Calculated properties

Within GGA-PBEsol, ordered TiNb0.5Ta0.5N2 [#65] is found to have a density of states within about 0.2 eV of the Fermi energy of 0.415 states/eV per atom, a VRH shear modulus G of 183.7 GPa, a polycrystalline Young's modulus (Hill) of 463.4 GPa, a ν_VRH of 0.261, a polycrystalline longitudinal sound velocity of 7.998 km s⁻¹ and a vt (polycrystal) of 4.549 km s⁻¹.

Within WC, Cu1 Ir1 [#59] is found to have a density of states within about 0.2 eV of the Fermi energy of 1.041 states/eV per atom and an average Fermi velocity of 2.839 10⁵ m/s.

NbSiAs [P4/nmm] (at 2 GPa) was studied in r²SCAN, where its density of states within about 0.2 eV of the Fermi energy equals 0.179 states/eV per atom, its direction-averaged Drude plasma frequency equals 2.176 eV, its Drude plasma frequency for light polarized in the basal plane equals 2.248 eV, its c-axis Drude plasma frequency equals 2.027 eV, its ρ × λ (directional average) equals 49.39 10⁻¹⁶ Ω m² and its ρλ perpendicular to the c-axis equals 45.48 10⁻¹⁶ Ω m².

Within GGA-PBEsol, C1 Mo1 Si1 V1 [#156] is found to have a density of states within about 0.2 eV of the Fermi energy of 0.735 states/eV per atom, an average Fermi velocity of 2.519 10⁵ m/s, a VRH shear modulus G of 114.2 GPa, a polycrystalline Young's modulus (Hill) of 296.3 GPa, an elastic stiffness coefficient c11 of 335.1 GPa and an elastic stiffness coefficient c12 of 197.7 GPa.

ordered W0.5Mo0.5Si2 [#123] was studied in GGA-PBE, where its density of states within about 0.2 eV of the Fermi energy equals 0.091 states/eV per atom.

Within r²SCAN, B2 MgAg [#221] (at 5 GPa) is found to have a density of states within about 0.2 eV of the Fermi energy of 0.265 states/eV per atom, an average Fermi velocity of 13.50 10⁵ m/s, a direction-averaged Drude plasma frequency of 8.790 eV and a ρ × λ (directional average) of 9.015 10⁻¹⁶ Ω m².

Rb [Im-3m] (at 8 GPa) was studied in AM05, where its density of states within about 0.2 eV of the Fermi energy equals 0.993 states/eV per atom and its average Fermi velocity equals 5.198 10⁵ m/s.

C2 Hf1 Nb1 [#141] was studied in GGA-PBEsol, where its density of states within about 0.2 eV of the Fermi energy equals 0.271 states/eV per atom, its VRH shear modulus G equals 210.1 GPa, its polycrystalline Young's modulus (Hill) equals 506.3 GPa, its elastic stiffness coefficient c11 equals 642.2 GPa, its elastic stiffness coefficient c12 equals 106.3 GPa and its elastic stiffness coefficient c13 equals 112.0 GPa.

Within AM05, cubic trivanadium silicide is found to have a density of states within about 0.2 eV of the Fermi energy of 1.474 states/eV per atom.

elemental potassium (K) [#225] was studied in GGA-PBEsol, where its density of states within about 0.2 eV of the Fermi energy equals 0.760 states/eV per atom, its average Fermi velocity equals 8.116 10⁵ m/s, its VRH shear modulus G equals 1.32 GPa, its polycrystalline Young's modulus (Hill) equals 3.55 GPa, its structural energy difference ΔE relative to the bcc phase equals 1.99 meV atom⁻¹ and its ν_VRH equals 0.340. As measured, K (Im-3m) has a Young's modulus of 3.52 GPa. As measured, K (bcc, Im-3m) has a shear modulus of 1.3 GPa. As measured, K (phase not stated) has a Poisson's ratio of 0.35 (83 K).

rock-salt YS [Fm-3m] was studied in r²SCAN, where its density of states within about 0.2 eV of the Fermi energy equals 0.437 states/eV per atom, its average Fermi velocity equals 9.140 10⁵ m/s, its direction-averaged Drude plasma frequency equals 6.886 eV and its ρ × λ (directional average) equals 9.954 10⁻¹⁶ Ω m².

Within optB88-vdW, famatinite Cu3SbS4 [#121] is found to have a density of states within about 0.2 eV of the Fermi energy of 0.265 states/eV per atom.

Within revPBE, AlB2-type ScB2 [P6/mmm] is found to have a density of states within about 0.2 eV of the Fermi energy of 0.311 states/eV per atom and an average Fermi velocity of 5.946 10⁵ m/s.

hcp osmium (at 1.5 GPa) was studied in GGA-PBEsol, where its density of states within about 0.2 eV of the Fermi energy equals 0.570 states/eV per atom, its average Fermi velocity equals 8.023 10⁵ m/s, its direction-averaged Drude plasma frequency equals 8.607 eV, its Drude plasma frequency for light polarized in the basal plane equals 8.108 eV, its c-axis Drude plasma frequency equals 9.527 eV and its ρ × λ (directional average) equals 5.491 10⁻¹⁶ Ω m².

molybdenum (Mo) (at 10 GPa) was studied in GGA-PBE, where its density of states within about 0.2 eV of the Fermi energy equals 0.610 states/eV per atom and its average Fermi velocity equals 8.131 10⁵ m/s.

Within GGA-PBEsol, PtCu [P-6m2] (on the lattice of AlCu) (remark: doubtful) is found to have a density of states within about 0.2 eV of the Fermi energy of 0.473 states/eV per atom.